First-principles data

Compound  Symmetry  Method  Remark  Energy of mixing ΔE$_{mix}$ (reference states: Mn$_{2}$CoO$_{6}$ and Mn$_{2}$CoS$_{6}$, both in space group C2/m) [meV per atom]
CoMn$_{2}$S$_{2}$O$_{4}$  Cm, #8  rVV10  doubtful: the cell and its end members may not have kept one structure  18.36